Computed values

Mn8NbNi3 [P3m1] by r²SCAN (remark: doubtful; without LO-TO splitting) → highest optical phonon frequency at Γ 438 cm⁻¹
PoZr [P63/mmc], +0.5% [1-100] uniaxial strain by HSE06 (remark: without LO-TO splitting) → highest optical phonon frequency at Γ 178 cm⁻¹
In2RbSe4Tl [P-6m2] by PET-OMAD-S (machine-learned potential) (remark: without LO-TO splitting) → highest optical phonon frequency at Γ 200 cm⁻¹
Co3CuNb2 [R-3m] by SevenNet-0 (machine-learned potential) (remark: without LO-TO splitting) → highest optical phonon frequency at Γ 324 cm⁻¹
Bi2PTi6 [P-62m] by MACE-MPA-0 (machine-learned potential) (remark: without LO-TO splitting) → highest optical phonon frequency at Γ 426 cm⁻¹
CoV11 [Immm] by PBEsol (remark: without LO-TO splitting) → highest optical phonon frequency at Γ 306 cm⁻¹
AsBa2O6Sb [Cm] by SevenNet-l3i5+D3(BJ) (machine-learned potential) (remark: without LO-TO splitting) → highest optical phonon frequency at Γ 691 cm⁻¹
GeMn16Pb [C2/m] by PET-OMat-S (machine-learned potential) (remark: without LO-TO splitting) → highest optical phonon frequency at Γ 314 cm⁻¹
ordered Rb1.5Na0.5AuAs [Pm] by PET-MAD-S 1.6 (machine-learned potential) (remark: without LO-TO splitting) → highest optical phonon frequency at Γ 206 cm⁻¹
SrB6 [Pm-3m], -2.25% uniaxial strain along [110] by r²SCAN (remark: without LO-TO splitting) → highest optical phonon frequency at Γ 1229 cm⁻¹
Al3Zn2 [P-3m1] by PET-OMAD-S (machine-learned potential) (remark: without LO-TO splitting) → highest optical phonon frequency at Γ 250 cm⁻¹
Ag2BaGa3 [P6/mmm] by PET-OMAD-S (machine-learned potential) (remark: without LO-TO splitting) → highest optical phonon frequency at Γ 178 cm⁻¹
Al2CuNi [Cmme] by HSE06 (remark: without LO-TO splitting) → highest optical phonon frequency at Γ 434 cm⁻¹
Nb6TaZr [Amm2] by MACE-MPA-0 (machine-learned potential) (remark: without LO-TO splitting) → highest optical phonon frequency at Γ 190 cm⁻¹
AgGa5 [I4/mcm] by PBEsol (remark: without LO-TO splitting) → highest optical phonon frequency at Γ 210 cm⁻¹
Ni2PtCu4Al3 [P3m1] by MACE-MPA-0 (machine-learned potential) (remark: without LO-TO splitting) → highest optical phonon frequency at Γ 359 cm⁻¹
CuPd2Ta [I4/mmm] by HSE06 (remark: without LO-TO splitting) → highest optical phonon frequency at Γ 223 cm⁻¹
ZrGe4SiN8 [I-4] by PBEsol (remark: without LO-TO splitting) → highest optical phonon frequency at Γ 868 cm⁻¹
PbSc4Te3 [Pm-3m] by MACE-MPA-0 (machine-learned potential) (remark: without LO-TO splitting) → highest optical phonon frequency at Γ 188 cm⁻¹
AlCFe2Pd [P4/mmm] by LDA (remark: doubtful; without LO-TO splitting) → highest optical phonon frequency at Γ 695 cm⁻¹
TaAu2 [Immm] by vdW-DF3-opt1 (remark: without LO-TO splitting) → highest optical phonon frequency at Γ 158 cm⁻¹
AgAuMg2S4 [Cmmm] by MACE-MPA-0 (machine-learned potential) (remark: without LO-TO splitting) → highest optical phonon frequency at Γ 361 cm⁻¹
CuNpTe2 [P21/c] by PET-OMat-S (machine-learned potential) (remark: doubtful: it relaxed to a cell whose proportions differ from the given one's by over 8%; without LO-TO splitting) → highest optical phonon frequency at Γ 156 cm⁻¹
PdY2Zn [P4/mmm] by PBEsol (remark: without LO-TO splitting) → highest optical phonon frequency at Γ 177 cm⁻¹